Bi16O48Sr7Ti (space group P-31m, No. 162) by PBEsol → G-modulus 35 GPa, Young's modulus (Y) 93 GPa
BeTa (space group Cmcm, No. 63) by PBEsol → G-modulus 98 GPa, Young's modulus (Y) 252 GPa
As24Sb7Te48V (space group Cm, No. 8) by r²SCAN+rVV10 → G-modulus 14 GPa, Young's modulus (Y) 35 GPa
Bi8Cu3Pr4 (space group P-42m, No. 111) by r²SCAN → G-modulus 30 GPa, Young's modulus (Y) 76 GPa
TbMgGa3 (space group Cmcm) by r²SCAN → G-modulus 45 GPa, Young's modulus (Y) 112 GPa
FeO7Sr3Ti (space group I4mm, No. 107) by r²SCAN → G-modulus 86 GPa, Young's modulus (Y) 215 GPa
Ba3O9W2 (space group R-3c, No. 167) by r²SCAN → G-modulus 26 GPa, Young's modulus (Y) 69 GPa
Ni3RuSc4 (space group P4/mmm, No. 123) by r²SCAN → G-modulus 51 GPa, Young's modulus (Y) 135 GPa
Sb2TeSe2 (space group R3m) by r²SCAN+rVV10 → G-modulus 21 GPa, Young's modulus (Y) 52 GPa
GaNi4Pt4 (space group I4/mmm, No. 139) by r²SCAN → G-modulus 91 GPa, Young's modulus (Y) 240 GPa
BaIn2P2 (space group P63/mmc, No. 194) by r²SCAN+rVV10 → G-modulus 35 GPa, Young's modulus (Y) 87 GPa
Ga2La4O9 (space group P21/c, No. 14) by PBEsol → G-modulus 48 GPa, Young's modulus (Y) 127 GPa
MnRu5Ti6 (space group Immm, No. 71) by r²SCAN → G-modulus 113 GPa, Young's modulus (Y) 290 GPa
HfZrCN (space group R3m) by r²SCAN → G-modulus 189 GPa, Young's modulus (Y) 455 GPa
Au8In3Sn (space group Cm) by r²SCAN → G-modulus 12 GPa, Young's modulus (Y) 34 GPa
O4TiV2 (space group Cmmm, No. 65) by r²SCAN+rVV10 → G-modulus 85 GPa, Young's modulus (Y) 212 GPa
Mo3Ni2Se4 (space group P-1, No. 2) by r²SCAN → G-modulus 28 GPa, Young's modulus (Y) 72 GPa
CoRu6Ga (space group P4/mmm) by r²SCAN → G-modulus 115 GPa, Young's modulus (Y) 302 GPa
Fe7Re2 (space group P-3m1, No. 164) by r²SCAN → G-modulus 112 GPa, Young's modulus (Y) 289 GPa
AlB6Nb2 (space group P6/mmm, No. 191) by PBEsol → G-modulus 159 GPa, Young's modulus (Y) 392 GPa
SiV2 (space group I4/mcm, No. 140) by r²SCAN → G-modulus 119 GPa, Young's modulus (Y) 299 GPa
CLu3Si (space group Cmcm, No. 63) by r²SCAN → G-modulus 64 GPa, Young's modulus (Y) 157 GPa
SeTe2Zn3 (space group Imm2, No. 44) by r²SCAN → G-modulus 27 GPa, Young's modulus (Y) 69 GPa
Cd5Se4S (space group I-4m2) by r²SCAN → G-modulus 16 GPa, Young's modulus (Y) 43 GPa
CuO3Ti (space group P21/c, No. 14) by r²SCAN → G-modulus 48 GPa, Young's modulus (Y) 131 GPa
AsBi2S2 (space group P-1, No. 2) by r²SCAN+D4 → G-modulus 10 GPa, Young's modulus (Y) 25 GPa
Cr3Si-type Mo3Si by r²SCAN → G-modulus 140 GPa, Young's modulus (Y) 357 GPa [lab value: Young's modulus 294.2 GPa (293 K)]
MgPt3 (space group Pm-3m) by r²SCAN → G-modulus 85 GPa, Young's modulus (Y) 224 GPa
Ag2HgS3SeSi (space group Cm, No. 8) by r²SCAN+rVV10 → G-modulus 15 GPa, Young's modulus (Y) 40 GPa
P64V15Zr (space group C2, No. 5) by r²SCAN → G-modulus 60 GPa, Young's modulus (Y) 144 GPa
L12 AgAu3 by r²SCAN → G-modulus 20 GPa, Young's modulus (Y) 58 GPa
CaHf3N4 (space group Pm-3m, No. 221) by r²SCAN → G-modulus 179 GPa, Young's modulus (Y) 432 GPa